Calculated properties

Calculations on GaAsHBr (space group P3m1) with r2SCAN+rVV10 yield a density ρ of 4.16 g/cc, a formation energy ΔE_cp relative to the most competing phases of 25 meV/atom and a cohesive energy of 2.90 eV atom⁻¹. Calculations on ScSnP2 (space group R-3m) with r2SCAN meta-GGA yield a density ρ of 4.60 g/cc, a formation energy ΔE_cp relative to the most competing phases of 201 meV/atom, a cohesive energy of 4.19 eV atom⁻¹ and a Fermi-level density of states of 0.44 per eV per atom.